An O atom (bonded to 1 In and 2 Ga; 3.16 Å from the defect) at interstitial H (charge +1; as a hydroxyl; nearest metals In at 2.4 Å, Ga at 2.5 Å, In at 2.6 Å, Ga at 3.0 Å and Ga at 3.4 Å) in In-Ga-O in the amorphous phase (In:Ga at. ratio 1:5) was studied in r2SCAN (remark: not checked against measurements; a learned potential made the glass; without the cell's charged background, about 0.2 eV higher per unit of positive charge; with the core hole its sign may differ), where its initial-state O 1s core-level shift (CLS) from the mean O binding energy in the defect-free film equals 0.14 eV and its initial-state ΔBE(O 1s) vs. the same atom without the defect equals -0.10 eV. Within r2SCAN, an O atom (bonded to 1 In and 2 Zn; 2.72 Å from the defect) at interstitial H (charge -1; as H on metal; nearest metals Zn at 1.7 Å, Zn at 1.7 Å, Ga at 2.8 Å, Zn at 3.0 Å and In at 3.1 Å) in amorphous In-Ga-Zn oxide (In:Ga:Zn = 5:1:6) (remark: not checked against measurements; a learned potential made the glass; usually not the lowest form at this charge; without the cell's charged background, about 0.2 eV higher per unit of positive charge; with the core hole its sign may differ) is found to have an initial-state O 1s core-level shift (CLS) from the mean O binding energy in the defect-free film of -0.26 eV and an initial-state ΔBE(O 1s) vs. the same atom without the defect of -0.21 eV.